When B1 lanthanum monobismuthide (after r2SCAN structural relaxation) is calculated with HSE06 (remark: without dispersion, so weakly bound layers or chains may lie too far apart; its Fermi surface is small, so slight doping could change this greatly), the v_F (Fermi-surface average) is 5.72 ×10⁵ m/s.